First-principles data

compound	symmetry	case	functional	remark	result
TiNb$_3$Mo$_4$	Pmmm, orthorhombic	Hf dopant on a Nb site (site 1 of 2), 8.33% Hf	r²SCAN	-	D(E) averaged from about 0.4 eV below to about 0.4 eV above E$_F$ 0.985 states/eV per atom
Cd2Zn3S2Se3	Imm2	In substituting for Zn (next to 2 S and 2 Se), 1 in 9	r²SCAN	-	energy of substitution 1.51 eV
B5N4P	I-4	-	LDA	doubtful	average electron effective mass 0.36 m0
(110) TbPtSb surface	F-43m, cubic	4.6 Å film	r²SCAN	doubtful: the cell isn't fully relaxed	net magnetization 1.98 μB per atom
CsRbZn2P2	P-3m1	(11-20) surface, 8.1 Å film	r²SCAN+D3(BJ)-ATM	-	γ$_{surf}$ 0.50 J m-2
hexagonal Sb$_2$Te	P-3m1, trigonal	-	LDA	doubtful	D(E) averaged from about 0.4 eV below to about 0.4 eV above E$_F$ 0.190 states/eV per atom
(010) CsVCl$_6$ surface	C2/m, monoclinic	10.3 Å film	WC	doubtful: it includes the strain energy of another functional's geometry	γ$_{surf}$ 0.04 J m-2
CdHg$_3$Se$_4$	Pmn2$_1$, orthorhombic	Sb dopant on a Hg site (site 2 of 2), 8.33% Sb	LDA	-	computed HOMO-LUMO gap 0.000 eV
(10-10) Mg$_2$RuGa surface	P6$_3$/mmc, hexagonal	11.2 Å film	r²SCAN	-	γ$_{surf}$ 1.60 J m-2
(001) SiSn surface	Fmmm, orthorhombic	21.9 Å film, hydrogen-capped	PBEsol	-	workfunction 4.07 eV
Ba$_3$SrTa$_2$O$_9$	P-3m1, trigonal	H dopant on an O site (6-fold site), 1 in 27	HSE06	doubtful: it includes the strain energy of another functional's geometry	energy of substitution 5.79 eV
YScAsSe	R3m, rhombohedral	-	mBEEF	-	D(E) averaged from about 0.4 eV below to about 0.4 eV above E$_F$ 0.457 states/eV per atom
(010) LiTlZnSe$_2$ surface	C2/m, monoclinic	8.3 Å film	r²SCAN	-	E$_{vac}$ − E$_{CBM}$ 2.81 eV
(110) HfFePtAl surface	F-43m, cubic	6.6 Å film	r²SCAN	-	γ$_{surf}$ 1.79 J m-2
Mn$_3$FeAl$_4$	P4/mmm, tetragonal	-	MS-B86bl	-	D(E) averaged from about 0.4 eV below to about 0.4 eV above E$_F$ 0.624 states/eV per atom; spin polarization near the Fermi level -34.42 %; maximum spin magnetic moment on a single atom 2.154 μ_B
(100) BeHg$_3$Te$_4$ surface	I-42m, tetragonal	6.3 Å film	HSE06	-	computed band gap 1.74 eV